Calculated properties

oxygen vacancy (V_O) in amorphous InGaZnO4 quenched at 270 K/ps, number of atoms: 168, sample index: 1, Fermi level: CBM, reference: ½O2 by HISS (remark: a learned potential made the glass; not checked against measurements; corrected for the glass's own relaxation) => lowest formation energy plus long-range migration barrier (charge +2) 4.87 eV
Ru(0001) surface with a 1/4 ML p(2×2) oxygen adlayer in hcp hollow sites, F atom (in F3S, which has no bond to the surface; bonded to S; one of 3 alike) of reacted SF6 (split into F3S (with no bond to the surface) and 3 × F (on Ru)), surface coverage 0.99 nm⁻² by PBEsol ΔSCF on r2SCAN+rVV10 geometries (remark: not checked against measurements; other products may be lower; a charge-transfer final state, so the main line may lie higher) => core-level F 1s binding-energy shift (relative to F bonded to S in gaseous SF6, after adding the adsorbate-free surface's work function) -2.59 eV
α-quartz silica, Ge–Al defect pair (Ge_Si–Al_Si), charge -1, C1 symmetry, local vibrational mode: the only one, mostly of atoms other than the defect's Al, in a phonon gap by r2SCAN (remark: its lab check passed, but had no case like this) => harmonic wavenumber 959 cm-1, harmonic wavenumber (¹⁸O in place of ¹⁶O at an O 1.74 Å from the defect's Al) 916 cm-1
wurtzite AlN co-doped with Ca (8.33% of cation sites) and Zr (8.33% of cation sites), (0001) epitaxial film, +2% biaxial strain, alloy modeled by one Al40Ca4Zr4N48 SQS by r2SCAN (remark: the same calculation in r2SCAN+rVV10 missed its lab check) => optical permittivity perpendicular to c 4.70, optical permittivity along c 4.91
Mo(110)-(2×1) with 0.5 ML of O in threefold hollow sites, C atom (bonded to H and 2 C) of intact adsorbed acetylacetone (enol), surface coverage 0.89 nm⁻² by r2SCAN ΔSCF on r2SCAN+rVV10 geometries (remark: not checked against measurements; at best metastable, as a reacted form is lower) => core-level C 1s binding-energy shift (relative to C bonded to H and 2 C in gaseous Hacac, after adding the adsorbate-free surface's work function) -0.70 eV, initial-state part of the C 1s shift (relative to C bonded to H and 2 C in gaseous Hacac, after adding the adsorbate-free surface's work function) 1.65 eV, final-state (screening) part of the C 1s shift (relative to C bonded to H and 2 C in gaseous Hacac, after adding the adsorbate-free surface's work function) -2.35 eV
amorphous HfO2 with 6.7 OH per nm², reaction O-[C3H9Si]* + HfCp2Me2 → O-Hf(C5H5)2Me* + [C3H9Si]Me (HfCp2Me2 = bis(cyclopentadienyl)dimethylhafnium) at a full inhibitor layer of (dimethylamino)trimethylsilane (bound by SiMe3(NMe2) + H* → SiC3H9* + C2H7N; 2.5 per nm²), less one molecule per cell,, 1.19 nm² cell by HSE06-D3(BJ)//r2SCAN+rVV10 (remark: not checked against measurements; a higher saddle may lie on the way; an unconfirmed saddle; one patch of a glass that a learned potential made) => transition-state energy (relative to the separated reactants) 2.19 eV, activation barrier (from the adsorbed state) 3.47 eV
disilicon dinitride oxide [Cmc21, orthorhombic], vacancy–O defect pair (Vac_N–O_N), charge +1, spin 1/2, about C1 symmetry, nucleus: Si with 1 O at 1.63 Å and 1 N at 1.74 Å, 2.56 Å from the atom with the most spin by r2SCAN on HSE06 geometries (remark: this charge is never the stable one; the isotropic part lacks core polarization) => isotropic ²⁹Si hyperfine coupling a 16.8 MHz, axial ²⁹Si hyperfine coupling b (A∥ = a + 2b) -27.0 MHz